DFT results

[r2SCAN meta-GGA] Mg2SeS (space group R-3m, No. 166): formation energy = -1.56 eV per atom
[r²SCAN+rVV10] tetragonal thallium indium ditelluride: formation energy = -0.48 eV per atom
[r2SCAN meta-GGA] B33 nitinol (space group Cmcm, No. 63): formation energy = -0.40 eV per atom; vs expt.: TiNi (phase not stated): formation enthalpy -15.9 kcal/mol (298 K)
[r²SCAN+U] CdCl2-type nickel dioxide: formation energy = -0.69 eV per atom